DFT results

crystal & space group & system & method & remark & result \\
\hline
4H-SiC(0001), with one H on each top Si atom, after adsorbing 12.2 O per nm² & - & reaction 1/2 O2(g) → O(surface), 0.98 nm² cell & HSE06//r²SCAN+rVV10 & r2SCAN+rVV10 missed its lab check on metals; a rebuilt layer, which a real surface needn't reach; on the hexagonally stacked one of this polytype's two terraces & mean reaction energy (from zero up to this coverage) -4.28 eV; mean reaction energy (from 6.1 per nm² up to this coverage) -4.88 eV \\
WC & P-6m2, #187 & silicon impurity atoms dissolved, element-rich limits at μ$_{i}$ = μ$_{i}$(pure element) or where a vacancy formation energy reaches zero, other compounds neglected & RPBE on r²SCAN geometries & not checked against measurements & equilibrium activation energy of diffusion as an interstitial, from its most stable site (W-rich) 5.08 eV; equilibrium activation energy of diffusion as an interstitial, from its most stable site (C-rich) 4.67 eV \\
β-Si3N4(0001) with 6.0 OH and 6.0 NH per nm² & - & recoil ejection of OH from the surface, kick along the outward normal to the group OH as a whole, which has 1 O-Si bond to the surface and whose O is outermost, 1.50 nm² cell at 0 K, one trajectory after a recoil of 7.048 eV & r²SCAN molecular dynamics & - & kinetic energy of the OH along the normal (at 6.14 fs) 5.54 eV; kinetic energy of the OH along the normal (at 12.84 fs) 3.63 eV; kinetic energy of the OH along the normal (at 22.07 fs) 1.97 eV; kinetic energy of the OH along the normal (at 35.57 fs) 0.99 eV; kinetic energy of the OH along the normal (at 52.07 fs) 0.63 eV \\
diamond cubic Si & - & (H$_\text{i}$–Vac$_\text{Si}$) defect complex, charge -1, spin 1, about C3v symmetry, nucleus: Si with 4 Si at 2.36 Å, 3.95 Å from the atom with the most spin, mean of 3 alike & r²SCAN on HSE06 geometries & the ground state is unsure & net spin on the atom (in its Voronoi cell) 0.024 electrons \\
the gas-phase reaction MoHF3 → MoF2 + HF & - & - & r²SCAN-D4//PBE0-D3(BJ) & not checked against measurements & reaction enthalpy at 298 K 226.6 kJ/mol \\
one N atom replacing one O atom in a-InGaZnO$_{4}$ at a reduced density of 5.24 g/cm³ & - & 4-fold O site, pre-defect distances 1.86/1.90 Å to Ga and 2.03/2.27 Å to Zn & r2SCAN & a learned potential made the glass; not checked against measurements, and a related check on crystals missed; one site in one model; includes a lasting rearrangement of the glass & transition level above valence band (+1/-1) 0.12 eV \\
fluorine-containing Σ = 3 (112)[1-10] symmetrical tilt boundary in face-centred cubic Rh & - & Rh-site substitution, solute areal density 2.83 nm⁻² & r2SCAN & - & shortest F-Rh distance 2.11 Å; Bader charge of the F solute -0.66 e; expansion normal to the boundary, relative to the clean one -0.01 Å \\
a-SiO$_{2}$ surface with an areal OH density of 4.1 × 10¹⁴ cm⁻² & - & reaction O-H* + SiH2(NEt2)2 → O-SiH(NEt2)2* + H2 (first ligand exchange), simulation cell of area 1.45 nm² & HSE06-D3(BJ)//r²SCAN+rVV10 with a ωB97M-V cluster correction & r2SCAN+rVV10 missed its lab check on barriers; one patch of a glass that a learned potential made & activation barrier (from the adsorbed state) 1.54 eV; transition-state energy (relative to the separated reactants) 0.24 eV; reverse barrier (from the adsorbed products) 2.38 eV; overall barrier (largest rise from any state to a later one, desorption included) 1.54 eV \\
amorphous In-Ga-O with In:Ga = 3:1 & - & O atom (bonded to 2 In and 2 Ga; to 1 In and 2 Ga without the defect; 3.97 Å from the defect) at an O vacancy holding one H (charge -1; as H on metal; the missing O was bonded to 2 In and 1 Ga; nearest metals In at 2.0 Å, In at 2.0 Å, In at 3.4 Å, In at 3.4 Å and In at 3.5 Å) & HSE06 on r²SCAN geometries & such values missed their lab check; a learned potential made the glass; metals trap two of the electrons, and in HSE06 such forms are almost never as stable as charge +1 & quadrupole coupling C_Q of ¹⁷O 2.30 MHz \\
gas-phase electron-impact dissociative ionization e + C$_{2}$N$_{2}$ → CN⁺ + CN + 2e & - & parent molecule: cyanogen & CCSD(T)//ωB97X-D3(BJ) & - & thermochemical threshold energy at 0 K 19.83 eV \\
a-In–Ga–Zn–O with cation ratio In:Ga:Zn = 2:1:1 & - & O atom (bonded to 2 In and 1 Ga; 3.47 Å from the defect) at interstitial H (charge -1; as H on metal; nearest metals Zn at 1.6 Å, Zn at 1.7 Å, In at 2.6 Å, Ga at 2.9 Å and Zn at 3.2 Å) & r2SCAN & such values missed their lab check; a learned potential made the glass; usually not the lowest form at this charge; includes a lasting rearrangement of the glass & quadrupole coupling C_Q of ¹⁷O 5.64 MHz; field-gradient asymmetry η 0.28 \\
the gas-phase reaction Ir(thd)3 → Ir(thd)2 + thd & - & thd: 2,2,6,6-tetramethyl-3,5-heptanedionato & r²SCAN-D4//PBE0-D3(BJ) & not checked against measurements & bond dissociation enthalpy at 298 K 334.9 kJ/mol \\
amorphous In-Ga-Zn oxide (In:Ga:Zn = 4:2:3) & - & O atom (bonded to 1 In, 1 Ga and 1 Zn; 3.83 Å from the defect) at an O vacancy holding one H (charge -1; as H on metal; the missing O was bonded to 2 In and 2 Zn; nearest metals Zn at 1.8 Å, Zn at 1.9 Å, In at 2.1 Å, In at 2.5 Å and Zn at 3.6 Å) & r2SCAN & such values missed their lab check; a learned potential made the glass; it may ionize in a larger cell; metals trap two of the electrons, and in HSE06 such forms are almost never as stable as charge +1; the sign means little, as η is near 1 & quadrupole coupling C_Q of ¹⁷O 4.36 MHz; field-gradient asymmetry η 0.91 \\
wurtzite GaN & - & Hg$_\text{Ga}$, net magnetization 2 μB (q = +1), 1 μB (q = 0) & HSE06 & such energies were too low in their lab check & vertical emission energy if radiative (electron capture at charge +1) 2.58 eV; vertical photoionization energy (hole release from charge +1) 0.64 eV \\
an isolated pair of neutral Mo and Sn atoms & - & lowest electronic state found, relative to the separate atoms & scalar-relativistic LDA & not checked against measurements & interaction energy (2.4 Å apart) -2.412 eV \\
Σ33 (118)[1-10] symmetric tilt grain boundary in bcc Mo & - & - & r2SCAN & this method missed its lab check & grain boundary energy 1.986 J/m²; excess volume per area 0.12 Å \\